First-principles data

Task: estimate the r2SCAN result for the (0001) surface of SnPt2Tb (P63/mmc) (Pt termination above Sn and, on the other side, Tb termination above Pt).
Answer: averaged surface energy E_surf 1.42 J m⁻² and isotropic part of the mean tensile surface stress 0.3 N/m

Q: What does r2SCAN give for the (001) surface of Sr2Ir4InSb3 (P-4m2) (ending in Sb over 2 Ir and, on the other side, ending in Sr over Ir)?
A: The averaged surface energy E_surf is 1.05 J m⁻² and the isotropic part of the mean tensile surface stress is 0.9 N/m.

Task: estimate the r2SCAN result for the (20-1) surface of SrTiP2O8 (C2/c) (a half-occupied layer of SrO2 termination above 2 O).
Answer: averaged surface energy E_surf 0.77 J m⁻², offset of occupied surface levels above the VB edge 1.13 eV and isotropic part of the mean tensile surface stress 0.6 N/m

Task: estimate the r2SCAN result for the (0001) surface of GaCu2RuSc4 (R-3m) (Cu termination above Sc and, on the other side, Sc termination above Ru).
Answer: averaged surface energy E_surf 1.57 J m⁻² and isotropic part of the mean tensile surface stress 1.3 N/m

Task: estimate the r²SCAN+rVV10 result for the (10-11) surface of SrAs (P-62m) (a half-occupied layer of Sr termination above As).
Answer: averaged surface energy E_surf 0.87 J m⁻², offset of occupied surface levels above the VB edge 0.22 eV and isotropic part of the mean tensile surface stress 0.4 N/m

Q: What does r2SCAN give for the (100) surface of SmEr3S6 (P21/m) (ending in S over Er)?
A: The averaged surface energy E_surf is 0.85 J m⁻² and the isotropic part of the mean tensile surface stress is 0.2 N/m.

Task: estimate the r2SCAN result for the (110) surface of AlAgSeS (Cc) (S termination above Al and, on the other side, Ag termination above Se and Ag).
Answer: averaged surface energy E_surf 0.47 J m⁻², offset of occupied surface levels above the VB edge 0.21 eV and isotropic part of the mean tensile surface stress -0.1 N/m

Q: What does r2SCAN give for the (0001) surface of CuGeAsSe (R3m) (Cu termination above Se and, on the other side, As termination above Ge)?
A: The averaged surface energy E_surf is 0.37 J m⁻² and the isotropic part of the mean tensile surface stress is -0.1 N/m.

Q: What does r2SCAN give for the (0001) surface of Sc8CO3N3 (R-3m) (ending in Sc over 3 N and, on the other side, ending in 3 Sc over CO3)?
A: The averaged surface energy E_surf is 2.31 J m⁻² and the isotropic part of the mean tensile surface stress is 0.3 N/m.

Task: estimate the r2SCAN result for the (10-11) surface of Ga3Ni4Mn (R-3m) (a half-occupied layer of Ni termination above Mn and, on the other side, a half-occupied layer of Ni termination above Ga, Ni, Ga, Ni and Ga).
Answer: averaged surface energy E_surf 1.85 J m⁻² and isotropic part of the mean tensile surface stress 2.1 N/m

Task: estimate the r2SCAN result for the (001) surface of β-TiFeH (Pmma) (ending in 2 H over Ti and, on the other side, ending in Ti over Fe).
Answer: averaged surface energy E_surf 1.61 J m⁻² and isotropic part of the mean tensile surface stress 3.1 N/m

Task: estimate the r2SCAN result for the (10-11) surface of Zn5Ca (P6/mmm) (Zn termination above Zn and Zn and, on the other side, CaZn2 termination above Zn).
Answer: averaged surface energy E_surf 1.16 J m⁻² and isotropic part of the mean tensile surface stress 1.2 N/m

Task: estimate the r2SCAN result for the (110) surface of CdAg2SiSe2S2 (C2) (a half-occupied layer of Cd termination above Se and, on the other side, a half-occupied layer of Cd termination above S).
Answer: averaged surface energy E_surf 0.41 J m⁻² and isotropic part of the mean tensile surface stress -0.1 N/m

Task: estimate the r2SCAN result for the (111) surface of Ru2FeSn (Fm-3m) (ending in Ru over Fe and, on the other side, ending in Sn over Ru).
Answer: averaged surface energy E_surf 2.43 J m⁻² and isotropic part of the mean tensile surface stress 3.4 N/m

Q: What does r2SCAN give for the (100) surface of Mo3Ta3N4 (P4mm) (TaMo2N2 termination above Ta2MoN2 and, on the other side, Ta2MoN2 termination above TaMo2N2)?
A: The averaged surface energy E_surf is 3.25 J m⁻² and the isotropic part of the mean tensile surface stress is 2.5 N/m.

Q: What does r2SCAN give for the (111) surface of NiCo7Si16 (Fm-3m) (4 Si termination above 4 Co and, on the other side, 4 Si termination above Co3Ni)?
A: The averaged surface energy E_surf is 1.66 J m⁻² and the isotropic part of the mean tensile surface stress is 0.3 N/m.